{"compound": "Hf3Si2 (101) surface", "space_group": "#127", "system": "thickness t = 8.0 Å", "method": "HSE06", "calculated band gap [eV]": 0.00}
{"compound": "Ti2RuSi2", "system": "(100) film, about 9 Å thick (on the ordered crystal's own axes), with Hf for the outermost Ti", "method": "HSE06", "calculated band gap [eV]": 0.00}
{"compound": "Mg2Sc2MnS6", "system": "(110)-oriented slab, thickness: approx. 10 Å, indexing: ordered cell, substitution: Se for outermost S", "method": "PBEsol+DMFT", "calculated band gap [eV]": 1.60}
{"compound": "CsLiCu2Br4 (010) surface", "space_group": "#23", "system": "thickness t = 12.5 Å", "method": "r²SCAN", "calculated band gap [eV]": 2.82}